{"compound": "wurtzite-type GaN with antimony substituted on 8.33% of the cation sites", "system": "stress-free, one quasi-random Ga44Sb4N48 cell, uniform polarization reversal through the layered hexagonal structure", "method": "r2SCAN+rVV10", "remark": "not checked against measurements", "energy of the reversed state relative to the start, with the dopants left in place [meV per formula unit]": 5.3, "spontaneous polarization (half the charge switched along c) [μC/cm²]": 131.2}
{"compound": "Zr2Al2O7 (amorphous)", "system": "one He atom, at one cell's bottleneck, in a ring of 1 Al, 3 Zr and 4 O atoms, centred 1.63 Å from the nearest atom of the undisturbed glass, closest contact He to O 1.90 Å", "method": "r2SCAN+rVV10", "remark": "not checked against measurements; a learned potential made the glass", "barrier to permeation (highest point of the easiest path through the glass, relative to the free gas) [eV]": 1.94, "barrier to diffusion (highest point of the easiest path through the glass, relative to the lowest site) [eV]": 1.45, "zero-point correction to the barrier to permeation [eV]": 0.09}